DFT results

At the r2SCAN+rVV10 level, a parallel bilayer of Bi2Te3 with its upper layer shifted 5/12 of the cell's long diagonal from AbCaB BcAbC stacking (sites lettered from the bottom, anions in capitals, AbCaB CaBcA is at 1/3) (remark: not checked against measurements) shows an energy relative to AbCaB CaBcA stacking of 22.17 meV per unit cell and an interlayer spacing between the facing atomic planes of 3.140 Å.